Nb6GaGe in Pm-3 / r²SCAN / electrons per atom (filled shells, Nb 4d): 4.3 / band centre from the Fermi level (filled shells, Nb 4d): -1.90 eV / electrons per atom (filled shells, Ga 4s): 1.0 / band centre from the Fermi level (filled shells, Ga 4s): -7.11 eV / electrons per atom (filled shells, Ga 4p): 2.3 / band centre from the Fermi level (filled shells, Ga 4p): -2.64 eV
C18H14AuCl2PS in P-1 / r2SCAN+rVV10 / electrons per atom (filled shells, Au 5d): 9.1 / band centre from the valence band top (filled shells, Au 5d): -3.62 eV / electrons per atom (filled shells, C 2p): 3.1 / electrons per atom (filled shells, P 3p): 2.7 / electrons per atom (filled shells, H 1s): 0.7 / band centre from the valence band top (filled shells, H 1s): -5.25 eV
LaRhSn₂ in Cmcm / r²SCAN / electrons per atom (filled shells, La 5d): 2.1 / band centre from the Fermi level (filled shells, La 5d): -2.12 eV / electrons per atom (filled shells, La 4f): 0.2 / band centre from the Fermi level (filled shells, La 4f): -1.50 eV / electrons per atom (filled shells, Rh 4d): 8.5 / band centre from the Fermi level (filled shells, Rh 4d): -2.43 eV
YAgSe₂ in R3̄m / r2SCAN+rVV10 / electrons per atom (filled shells, Ag 4d): 9.8 / band centre from the valence band top (filled shells, Ag 4d): -3.21 eV / electrons per atom (filled shells, Y 4d): 1.7 / electrons per atom (filled shells, Se 4p): 4.8 / band centre from the valence band top (filled shells, Se 4p): -2.06 eV